Calculated properties

Ga₂Al₅As₇ (C2, #5), C2 order with 52% unlike pairs
functional: BLYP
remark: doubtful: it includes the strain energy of another functional's geometry
relative energy taking the C2 atomic ordering with 48% unlike-species pairs as zero: 0.133 meV per atom

In₇P₅As₂ (C2, #5), C2 order with 52% unlike pairs
functional: r²SCAN
relative energy taking the C2 atomic ordering with 48% unlike-species pairs as zero: -0.356 meV per atom